DFT results

With optB88-vdW//rev-vdW-DF2, we obtain for orthorhombic molybdenum hexafluoride (remark: not checked against measurements; has imaginary modes) a formation energy per atom of -2.6 eV atom⁻¹.
With ωB97M-V/C-PCM//B3LYP-D4, we obtain for the aqueous cleavage of the Si-H bond of Si(SiH3)3-H (a cluster model of silicon) by OH⁻ with N(CH3)4⁺ (3 more waters included explicitly, 1 mol dm⁻³ etchant with its components already associated, proceeds associatively) (remark: this method missed its lab check; the change with temperature is unreliable) a common logarithm of the transition-state theory (TST) rate per bond per second with 1 molar pre-associated etchant at 80 °C of 1.2.
Calculations on the N interstitial in wurtzite zinc oxide in P6₃mc (charge +1, spin 1, about Cs symmetry, nucleus: Zn with 3 O at 1.92 to 1.93 Å and 1 N at 2.07 Å, 2.07 Å from the atom with the most spin, mean of 2 alike) with PBEsol on HSE06 geometries yield a quadrupole coupling constant of ⁶⁷Zn of 35.8 MHz and a spin density integrated over the atom's Voronoi cell of 0.062 electrons.
With PBEsol (partly with r2SCAN force constants) + T-matrix and Boltzmann transport, we obtain for B on Al's site in AlSb in F-43m (neutral, 1e20 defects/cm³) (remark: the same calculation in r2SCAN missed its lab check) an average phonon-defect scattering rate at 0.5 THz of 0.033 ns⁻¹, an average phonon-defect scattering rate at 1 THz of 0.83 ns⁻¹, an average phonon-defect scattering rate at 1.5 THz of 16 ns⁻¹, an average phonon-defect scattering rate at 2 THz of 67 ns⁻¹ and an average phonon-defect scattering rate at 3 THz of 72 ns⁻¹.
With LDA, we obtain for t-Hf₀.₅Zr₀.₅O₂:Pb (P42/nmc) with 9.38% Pb on the cation sublattice and 4.69% charge-compensating V_O on the O sublattice (zero pressure, one Zr₁₅Hf₁₄Pb₃O₆₁ SQS) (remark: not checked against measurements; the tetragonal cell is distorted, and is tetragonal only on average) a mean high-frequency relative permittivity of 5.49.
Calculations on ZrO₂:(La,Nb) in the polar Pca2₁ phase, on 3.12% and 3.12% of cation sites respectively (σ = 0, Zr₃₀LaNbO₆₄ SQS (one configuration), homogeneous P reversal through P4_2/nmc) with HSE06 on r2SCAN+rVV10 geometries (remark: not checked against measurements) yield a polarization reversal barrier of 33.7 meV per formula unit.
Calculations on the gas-phase dissociative electron attachment e⁻ + 1,3-C4H6 → CH2CHCCH2 + H⁻ (parent molecule: 1,3-butadiene) with PBE0-D3(BJ)//ωB97X-D3(BJ) (remark: not checked against measurements) yield a thermodynamic threshold (T = 0 K) of 3.45 eV.
Calculations on one Ge-for-Si substitution 0.4 Å deep in NbSi₂(101̄2) with Si termination with BEEF-vdW on rescaled rev-vdW-DF2 geometries (remark: the same calculation in rev-vdW-DF2 missed its lab check on pure metals) yield a substitution energy E_sub (Ge on the Si site, elemental solid reference states) of -0.21 eV and an E_seg (vs. equivalent site 4.1 Å deep, negative when this site is preferred) of -0.70 eV.
With HSE, we obtain for the Co interstitial in c-silicon (net magnetization 2 μB (q = +1), 1 μB (q = 0)) (remark: the spin is unsure; a lower electronic state was found; such barriers missed their lab check, and real ones can be far lower) a classical barrier for electron capture at charge state +1 (configuration-coordinate diagram) of 0.02 eV.
Calculations on the reaction Ru(C6H6)(chd)* → Ru(cyclo[CCHCHCHCHCH])(chd)* + H* on Ru(0001) (chd: 1,3-cyclohexadiene) with RPBE//rev-vdW-DF2 (remark: this method puts whole depositions too far uphill) yield a reaction energy at infinite separation of the adsorbed species of -1.74 eV.
With r2SCAN+rVV10, we obtain for ZrO₂ (polar orthorhombic, No. 29) doped with Gd on 6.25% of cation sites and F on 3.12% of anion sites (stress-free, one Zr₃₀Gd₂O₆₂F₂ SQS, most favourable unconstrained ferroelectric reversal path identified in a cell of 32 f.u.) (remark: 4f levels left out) a cell volume per cation at the saddle point of 34.43 Å³ and a calculated band gap (at the transition state) of 4.6 eV.
With TASK, we obtain for intermetallic ZrBe₂ in P6/mmm (remark: not checked against measurements; the lattice has imaginary phonons at 295 K in one or more functionals) a total Fermi surface area, summed over both spins of 31.3 Å⁻², an average Fermi velocity of 5.32 ×10⁵ m/s and a DOS at E_F of 0.509 states/(eV atom).
With r2SCAN-D4/SMD//B3LYP-D4 with no outer waters, we obtain for the aqueous conversion of [Ga(C2H3O2)(OH)(H2O)4]⁺ (octahedral, singlet, ligand bound by 1 carboxyl O) to [Ga(C2H3O2)(OH)(H2O)3]⁺ (octahedral, singlet, ligand bound by 2 carboxyl O) (balanced by liquid water; ligand, in any protonation state: acetate) (remark: not checked against measurements) a standard Gibbs energy change (ΔG°, 25 °C) of 4.5 kJ mol⁻¹.
Calculations on the gas-phase reaction TaCl4(OEt) → TaCl4(OH) + C2H4 with r2SCAN-D4//PBE0-D3(BJ) (remark: not checked against measurements) yield a one-step enthalpic barrier at 298 K of 197.1 kJ mol⁻¹.
Calculations on the gas-phase reaction Si2H6 + NH3 → SiH3(NH2) + SiH4 with ωB97M(2)//PBE0-D3(BJ) (remark: not checked against measurements; the barrier from the reactants' complex may be much higher) yield a one-step barrier height in enthalpy at 298 K with respect to the free reactants of 163.5 kJ mol⁻¹.
With one-shot HSE06 on r2SCAN+rVV10 orbitals and geometries, we obtain for a free-standing (101) film of 5 cation layers cut from tetragonal (P42/nmc) HfO2 (indexed on a 3.6 × 3.6 × 5.2 Å cell, with 4 × (O replaced by 2 F) on each face per 45 Å² cell) (remark: not checked against measurements; it may have no barrier to the lower form; only metastable; the k-mesh can miss a band edge) an ionisation energy (mean of both faces) of 10.51 eV, an electron affinity E_vac − E_C (avg. of both sides) of 3.95 eV and a calculated band gap (counting any surface states) of 6.5 eV.
Calculations on subsurface interstitial H under the Cu(100) surface (1.7 H atoms/nm², most stable site up to 2.15 Å deep) with rev-vdW-DF2 (remark: this method missed its lab check on pure metals) yield an absorption energy per H atom with respect to H₂ gas (negative when exothermic) of 0.61 eV and an energy relative to adsorbed H of 0.70 eV.
Calculations on the band of the Mo-Cl stretch of Cl bonded to Mo (one mode per cell) at the reacting site after the step O-MoCl4* + H2O + H2O → O-MoCl3(OH)* + HCl + H2O (earlier: MoCl5 binds at O-H and loses Cl as HCl) on α-cristobalite SiO₂(101) with a single-silanol density of 4.9 nm⁻² (lateral cell size 1.6 nm²) with GGA-PBEsol (remark: the product may have lower forms) yield a bond length averaged over the stretching bonds of 2.250 Å.
With transition-state theory with Eckart tunneling on r2SCAN-D4//ωB97X-D3(BJ), we obtain for gas-phase ligand exchange between MoF₆ and AlH(CH₃)₂ to form MoHF₅ and Al(CH₃)₂F (remark: not checked against measurements; overstated, as the saddle lies below the reactants; the pair may be trapped as a complex) a log₁₀ of the rate coefficient in cm³ molecule⁻¹ s⁻¹ at 100 °C in the high-pressure limit of -12.5, a log₁₀ of the rate coefficient in cm³ molecule⁻¹ s⁻¹ at 200 °C in the high-pressure limit of -12.8, a log₁₀ of the rate coefficient in cm³ molecule⁻¹ s⁻¹ at 300 °C in the high-pressure limit of -13.0 and a log₁₀ of the rate coefficient in cm³ molecule⁻¹ s⁻¹ at 400 °C in the high-pressure limit of -13.1.
Calculations on the reaction MoO2(acac)2(g) + 11 H2O2(g) → Mo(s) + 10 CO(g) + 18 H2O(g) (acac: acetylacetonate) with rev-vdW-DF2 (remark: this method missed its lab check, putting depositions too far uphill) yield a ΔE_elec of reaction of -20.60 eV, a free energy change of the reaction at 200 °C, 1 bar of each gas of -33.06 eV, a free energy change of the reaction at 300 °C, 1 bar of each gas of -35.45 eV and a free energy change of the reaction at 400 °C, 1 bar of each gas of -37.80 eV.
With LDA, we obtain for AlN in the flat-layer P6_3/mmc-type hexagonal structure (planarity imposed), cation sites 12.5% occupied by Ge and 4.17% vacant for charge neutrality (zero pressure, one Al₄₀Ge₆N₄₈ SQS) (remark: the same calculation in HSE06 missed its lab check) a calculated band gap (counting any defect levels) of 2.5 eV.
With r²SCAN, we obtain for a Ga atom (bonded to 4 O; 3.55 Å from the defect) (the lower in shift of 2 such) at an O vacancy holding two H (charge +2; as one H on metal and a hydroxyl; the missing O was bonded to 3 Ga; nearest metals Ga at 1.6 Å, Ga at 2.0 Å, Ga at 2.3 Å, Zn at 3.1 Å and Ga at 3.2 Å) in gallium zinc oxide (amorphous, 2 Ga per 1 Zn) (remark: not checked against measurements; a learned potential made the glass; without the cell's charged background, about 0.2 eV higher per unit of positive charge; with the core hole its sign may differ) an initial-state gallium 1s core-electron binding energy minus its mean value in the film without defects of 0.17 eV and an initial-state Ga 1s core-level shift (CLS) from the same atom's binding energy in the pristine structure of 0.35 eV.
With CCSD(T)//ωB97X-D3(BJ), we obtain for the gas-phase ion-pair formation e⁻ + POF → PO⁺ + F⁻ + e⁻ (remark: not checked against measurements) a thermodynamic threshold (T = 0 K) of 10.60 eV.
Calculations on an N atom (bonded to 2 C and Ti, and to Ir of the surface; one of 3 alike) of intact adsorbed Ti(NMe2)4 on clean Ir(111) surface (surface coverage 0.98 nm⁻²) with r2SCAN on r2SCAN+rVV10 geometries yield a N Bader charge (ground state) of -1.15 e, a Q_Bader of N (final state, incl. core-hole charge) of -1.16 e, a screening electrons gained by the adsorbate with the core hole (Bader count, which overstates charge transfer) of 0.70 and a peak-to-peak variation of the initial-state nitrogen 1s shift among like atoms of 0.05 eV.